DFT results

Crystal, Space group, Functional, Result
tetragonal Fe4Sn2B, "I4/mcm, #140", DFT (r2SCAN), calculated E_gap 0.00 eV
RbBaPbF5, Cc, r2SCAN+U, magnetization M 0.00 μ_B/atom
rhombohedral Ba4Ga2TiTeO12, "R-3m, #166", HSEsol, E_form -2.54 eV atom⁻¹
tetragonal HfRuIrIn, "P4_2/mmc, #131", DFT (r2SCAN), E_form -0.69 eV atom⁻¹
tetragonal Ca3Al2O5F2, "I4/mmm, #139", HSEsol, E_form -3.41 eV atom⁻¹
trigonal Bi6Zn2Te4Se2S5, "P-3m1, #164", r2SCAN+rVV10, density 6.83 g/cm^3; energy above the convex hull of competing phases 61 meV/atom
(001)-oriented tetragonal TaGaAl2 surface, "I4/mmm, #139", DFT (r2SCAN), specific surface energy 1.99 J m-2
Ga24TaB7N32, P1, hybrid DFT (HSE06), calculated E_gap 1.75 eV